Calculated properties

We ran r2SCAN+rVV10 on RuN3O3Br in P6_3mc (remark: doubtful: it includes the strain energy of another functional's geometry) and found that its ΔEf is -0.16 eV atom⁻¹. When W2Pt2S6TeSe in Cm is calculated with vdW-DF (remark: doubtful: it includes the strain energy of another functional's geometry), the ΔEf is -0.35 eV atom⁻¹. We ran LDA (VWN) on CdI2-type VTe2 (spins ferromagnetic) and found that its total magnetic moment per atom is 0.04 μB/atom. We ran r2SCAN+D3(BJ) on ZrTiS3Se in Cm and found that its mass per unit volume is 4.015 g cm⁻³, its avg. NN distance rNN is 2.478 angstrom, its unit-cell edge length a is 24.26 angstrom, its length of lattice vector b is 3.575 angstrom, its unit-cell edge length c is 6.190 angstrom and its angle β between the conventional lattice vectors a and c is 104.5 degrees. When intermetallic MgY2Ag in P2_1/m is calculated with r²SCAN, the calculated band gap is 0.00 eV. When PbHg4S3Te2 in I4/mmm is calculated with r²SCAN, the mass per unit volume is 8.930 g cm⁻³, the avg. NN distance rNN is 2.803 angstrom, the unit-cell edge length a is 4.163 angstrom, the unit-cell edge length c is 29.20 angstrom and the ⟨dNN⟩ (Hg site, 6-fold coordination) is 2.946 angstrom. We ran PET-OMat-S (machine-learned potential) on intermetallic Ni2Au in P-3m1 and found that its softest optical mode frequency at q = 0 (negative if unstable) is 78.16 cm-1. We ran GGA-PBEsol on cobalt gallium carbide (Co5GaC2) in Immm (+1% biaxial strain in the (001) plane, other dimensions held) and found that its average DOS within approximately ±0.4 eV of the Fermi level is 0.878 states/eV per atom, its largest atomic spin magnetic moment is 0.930 Bohr magnetons, its E_strain is 3.434 meV per atom and its average in-plane normal stress (+ tensile, − compressive) is 5.598 GPa. We ran GGA-PBEsol on rubidium calcium bromide (Rb2CaBr4) in I4/mmm and found that its ΔEf is -2.00 eV atom⁻¹. We ran GGA-PBEsol on intermetallic Mn3Fe3Ga2 in Pmmm and found that its total magnetic moment per atom is 1.42 μB/atom. When intermetallic FePt3Cu2 in P4/mmm is calculated with HSE, the softest optical mode frequency at q = 0 (negative if unstable) is 86.67 cm-1. We ran r2SCAN+D4 on barium copper phosphide (BaCu2P2) in P4/nmm (+3% biaxial strain in the (001) plane) and found that its average DOS within approximately ±0.2 eV of the Fermi level is 0.417 states/eV per atom. We ran HSE on Na2SiSe3 in P2_1/c and found that its mass per unit volume is 3.224 g cm⁻³, its avg. NN distance rNN is 2.481 angstrom, its unit-cell edge length a is 6.424 angstrom, its length of lattice vector b is 7.825 angstrom, its unit-cell edge length c is 14.22 angstrom and its angle β between the conventional lattice vectors a and c is 116.4 degrees. When intermetallic PdCoPt4 in Pmmm (on the lattice of PdCoNi4) is calculated with WC, the total magnetic moment per atom is 0.33 μB/atom. When Pb2Cu2ZnO2S2 in I4/mmm is calculated with r²SCAN, the hole conductivity effective mass (directional harmonic mean) is 0.813 m_e. We ran SCAN+rVV10 on chalcopyrite CdGeAs2 in I-42d (at 0.5 GPa) and found that its average volume per atom is 24.7 Å³ per atom. We ran PET-MAD-S 1.6 (machine-learned potential) on intermetallic Fr3RbK2Bi2 in P3m1 and found that its elastic stiffness coefficient c44 is 5.74 GPa, its Voigt-Reuss-Hill Poisson ratio ν_VRH is 0.280, its longitudinal sound speed in the polycrystalline material is 1.872 km/s, its polycrystalline shear wave velocity is 1.035 km/s and its elastic Debye temperature θD is 91.47 K. When Sc2Ga4AlInO12 in C2 (+2% uniaxial strain along [100]) is calculated with r²SCAN, the average electron effective mass is 0.35 m_e. When intermetallic NbIrCuAl in P4_2/mmc is calculated with OFR2, the R(589 nm) is 49.05 %, the real part of the complex refractive index at 589 nm is 3.292, the absorption index k at 589 nm is 2.724, the real part of the complex refractive index at 193 nm is 1.682 and the absorption index k at 193 nm is 2.586. When cerium iridium palladium silicide (Ce2Ir3PdSi4) in P-4m2 (at 5 GPa) is calculated with GGA-PBEsol, the total magnetic moment per atom is 0.05 μB/atom. We ran vdW-DF-cx on intermetallic ZrIrCuAl in P-43m (remark: doubtful: it includes the strain energy of another functional's geometry) and found that its energy relative to the ordered F-43m structure is 74.28 meV per atom. When L12 TiPd3 in Pm-3m (+2.4% biaxial strain in the (111) plane, other dimensions held) is calculated with SevenNet-l3i5 (machine-learned potential) (remark: without LO-TO splitting), the highest Γ-point phonon frequency is 200 cm-1. When lanthanum cobalt bismuth antimonide (La4CoBiSb) in Amm2 (-1.5% uniaxial strain along [100]) is calculated with r2SCAN+rVV10, the average DOS within approximately ±0.2 eV of the Fermi level is 0.657 states/eV per atom, the E_strain is 2.065 meV per atom and the uniaxial normal stress (compression negative) is -1.567 GPa. When barium copper oxide (BaCu2O2) in I4_1/amd is calculated with mBJ, the calculated band gap is 1.59 eV. We ran GGA-PBEsol on Pb3SeSI2 in Cm and found that its average volume per atom is 34.5 Å³ per atom. We ran r²SCAN on intermetallic Ca4AuCu3 in Pmm2 and found that its average DOS within approximately ±0.2 eV of the Fermi level is 0.544 states/eV per atom. We ran PBEsol+DMFT on intermetallic NiAgCu6 in Pmm2 (-1% biaxial strain in the (010) plane) and found that its largest paramagnetic-state d-shell local moment at long times is 0.172 Bohr magnetons, its max. instantaneous d moment is 0.980 Bohr magnetons and its quasiparticle mass enhancement 1/Z is 1.302. We ran MACE-MPA-0 (machine-learned potential) on intermetallic Sc2Ag in I4/mmm and found that its elastic stiffness coefficient c44 is 45.61 GPa, its Voigt-Reuss-Hill Poisson ratio ν_VRH is 0.290, its longitudinal sound speed in the polycrystalline material is 4.283 km/s, its polycrystalline shear wave velocity is 2.330 km/s and its elastic Debye temperature θD is 274.8 K. When sodium actinium osmium selenide (NaAc2OsSe6) in Fm-3m is calculated with LDA (VWN), the average DOS within approximately ±0.2 eV of the Fermi level is 0.948 states/eV per atom. We ran PET-MAD-S 1.6 (machine-learned potential) on B2 HfRu in Pm-3m (+3% uniaxial strain along [111]) and found that its softest optical mode frequency at q = 0 (negative if unstable) is 141.1 cm-1. We ran MACE-MPA-0 (machine-learned potential) on intermetallic NiPd2Sn4 in Cm (-4.5% biaxial strain in the (010) plane) and found that its E_strain is 34.27 meV per atom and its average in-plane normal stress (+ tensile, − compressive) is -6.691 GPa. We ran r²SCAN on intermetallic PtAg2CuIn2 in P3m1 and found that its calculated band gap is 0.00 eV.